Simulation summary

Q: What does r2SCAN give for the point defect Sb_Zn in cubic SeZn (net charge +1 e)?
A: The nearest-neighbor Sb–Se distance (4 Se atoms) is 2.75 Å and the Sb–Se stretching force constant for the 4 nearest Se neighbors is 4.1 eV/Å².